With MS0, we obtain for a neutral Mg_Pd center (site 1 of 4) in Mg2Pd9Au [P4/mmm] (24-atom supercell, referenced to the pure elements) (remark: doubtful: it includes the strain energy of another functional's geometry) a ΔEf of -1.81 eV.
Calculations on a neutral O vacancy (next to 2 Cd and 4 Mg) in MgCdZnO3 [P2/m] (24-atom cell, from the pure elements) with DFT-LDA (remark: doubtful: it includes the strain energy of another functional's geometry) yield a ΔEf of 4.61 eV.
With HSE06 hybrid DFT, we obtain for a neutral N_i center in In3GaAl3N7 [Cm] (42-atom supercell, referenced to the pure elements) a ΔEf of 3.83 eV.
With r²SCAN+SOC, we obtain for a neutral Ti_Ru center (next to 6 Ru, 4 Sc and 4 Ti) in ScTi2Ru3 [P4/mmm] (54-atom supercell, referenced to the pure elements) (remark: doubtful: it includes the strain energy of another functional's geometry) a ΔEf of 2.17 eV.